Crystal, System, Method, Remark, Result
SiH3SiH* → SiH3* + SiH* on Si-terminated Mo3Si(110), -, RPBE//rev-vdW-DF2, not checked against measurements; an adsorbate has partly split, ΔE_rxn (species adsorbed separately) -0.05 eV
native-oxide model for ruthenium consisting of a disordered RuO2 layer on Ru(0001) with 3.8 OH per square nanometre, "reaction [C4H12NSi]* + Ru(tmm)(CO)3 → [C4H12NSi]Ru(tmm)(CO)2* + CO (Ru(tmm)(CO)3 = tricarbonyl(trimethylenemethane)ruthenium) at a full inhibitor layer of bis(dimethylamino)dimethylsilane (bound by SiMe2(NMe2)2 + H* → SiC4H12N* + C2H7N; 1.9 per nm²), 1.57 nm² cell", optB88-vdW//r2SCAN+rVV10, not checked against measurements; its electronic state is in doubt; one patch of a glass that a learned potential made, "final-state energy with products adsorbed, relative to reactants at infinite separation 0.66 eV; ΔEr for non-interacting reactants going to non-interacting products 0.69 eV"